DFT results

| formula | space group | case | theory | remark | result |
|---|---|---|---|---|---|
| (110)-oriented SnRuMn2 surface | #216 | slab thickness = 4.3 Å | HSE06 | - | average DOS within approximately ±0.2 eV of the Fermi level 0.310 states/eV per atom; spin polarization near EF -25.34 %; largest local magnetic moment (spin contribution) 4.275 Bohr magnetons |
| ZrInTe | I4/mmm | - | HSE12s | - | average DOS within approximately ±0.2 eV of the Fermi level 0.401 states/eV per atom |
| CmO2 | #225 | - | r2SCAN | doubtful | average DOS within approximately ±0.2 eV of the Fermi level 0.579 states/eV per atom; mean carrier speed at the Fermi energy 2.053 10⁵ m/s; spin polarization near EF 100 % |
| PtCa2As2 | #12 | - | HSE06 | - | average DOS within approximately ±0.2 eV of the Fermi level 0.202 states/eV per atom |
| Au2La3As4 | #12 | - | r2SCAN+rVV10 | - | average DOS within approximately ±0.2 eV of the Fermi level 0.283 states/eV per atom |
| (001)-oriented AlAu3Pd surface | #12 | slab thickness = 18.4 Å | HSE06 | - | average DOS within approximately ±0.2 eV of the Fermi level 0.273 states/eV per atom |
| V2Nb4C3 | - | thin (10-10)-oriented layer, thickness ≈ 9 Å, indexed as {11-20} in the underlying hexagonal cell, W substituted for the outermost Nb | HSE06 | - | average DOS within approximately ±0.2 eV of the Fermi level 0.300 states/eV per atom; spin polarization near EF 6.80 %; largest local magnetic moment (spin contribution) 1.404 Bohr magnetons |
| (110)-oriented Zn4CoHf5 surface | #123 | slab thickness = 6.8 Å | r2SCAN | - | average DOS within approximately ±0.2 eV of the Fermi level 0.883 states/eV per atom |
| (010)-oriented ZnCu5Au4 surface | #12 | slab thickness = 5.8 Å | HSE06 | - | average DOS within approximately ±0.2 eV of the Fermi level 0.273 states/eV per atom |
| PdZn3 | I4/mmm | (100) surface, 3.7 Å film | r2SCAN | doubtful | average DOS within approximately ±0.2 eV of the Fermi level 0.368 states/eV per atom |
| (100)-oriented Ge9C surface | #44 | slab thickness = 7.7 Å | PBEsol | - | average DOS within approximately ±0.2 eV of the Fermi level 0.137 states/eV per atom |
| FeRh2Ge | - | (100) film, about 8 Å thick (on the ordered crystal's own axes), with Co for the outermost Fe | HSE12 | - | average DOS within approximately ±0.2 eV of the Fermi level 0.268 states/eV per atom; spin polarization near EF -17.40 %; largest local magnetic moment (spin contribution) 3.667 Bohr magnetons |